Au7CdAg2 [C2/m] | r2SCAN+rVV10 (remark: doubtful: it includes the strain energy of another functional's geometry) | Au7Ag3–Au7Cd3 mixing energy (C2/m endmembers as reference): -7.505 meV per atom